Task: estimate the DFT-PBEsol result for the (100) surface of barium silver germanide BaAg₂Ge₂ (space group I4/mmm, tetragonal) (9.1 Å slab).
Answer: surface energy 0.9 J m⁻²

Task: estimate the DFT-PBEsol result for the (100) surface of calcium aluminum telluride CaAl₂Te₄ (space group P4/nbm, tetragonal) (4.0 Å slab).
Answer: surface energy 0.2 J m⁻²

Q: What does r²SCAN+SOC give for the (100) surface of barium magnesium silicide BaMg₂Si₂ (space group I4/mmm, tetragonal) (9.2 Å slab)?
A: The surface energy is 0.9 J m⁻².

Q: What does DFT-r2SCAN give for the intermetallic LaAg₂Al₂(100) surface (space group P4/nmm, tetragonal) (11.0 Å slab)?
A: The surface energy is 1.2 J m⁻².

Q: What does DFT-HSE06 give for the (10-11) surface of MgZr2 (space group C2/m) (5.5 Å film) (remark: doubtful: it includes the strain energy of another functional's geometry)?
A: The surface energy is 1.4 J m⁻².

Task: estimate the OFR2 result for the intermetallic Ca₄Pt₃(10-11) surface (space group R-3m, rhombohedral) (12.4 Å slab) (remark: doubtful: it includes the strain energy of another functional's geometry).
Answer: surface energy 0.9 J m⁻²

Task: estimate the DFT-r2SCAN result for the (110) surface of Mg3PdZn (space group C2/m) (8.7 Å film).
Answer: surface energy 0.9 J m⁻²

Q: What does DFT-PBEsol give for the intermetallic TaRh₂Al(100) surface (space group I4/mmm, tetragonal) (6.1 Å slab)?
A: The surface energy is 2.6 J m⁻².

Task: estimate the PET-OMat-S (machine-learned potential) result for the intermetallic BaIrPdIn₂(100) surface (space group P4/nmm, tetragonal) (7.0 Å slab).
Answer: surface energy 0.7 J m⁻²

Task: estimate the DFT-HSE06 result for the Cd₃HgS₂Se₂(11-20) surface (space group R3m, rhombohedral) (10.5 Å slab).
Answer: surface energy 0.3 J m⁻²

Q: What does DFT-PBEsol give for the (100) surface of holmium palladium silicide HoPd₂Si₂ (space group I4/mmm, tetragonal) (4.1 Å slab) (remark: doubtful)?
A: The surface energy is 1.4 J m⁻².

Q: What does MACE-MPA-0 (machine-learned potential) give for the (100) surface of MgSe2 (space group C2/m) (9.2 Å film)?
A: The surface energy is 0.2 J m⁻².